{"formula": "rearranged form of bare C54-TiSi₂(001), after adsorbing 7.7 Br per nm²", "case": "periodic surface cell, 1.57 nm² in area", "xc": "r2SCAN+rVV10", "remark": "a rebuilt layer, which a real surface needn't reach; from a provisional projection", "mean ICOHP of the intact back bonds to Si, Ti before the modification (surface Ti bonded to 1 Br of the added atoms) [eV]": -1.88, "mean ICOHP of the intact back bonds to Si, Ti after the modification (surface Ti bonded to 1 Br of the added atoms) [eV]": -1.54}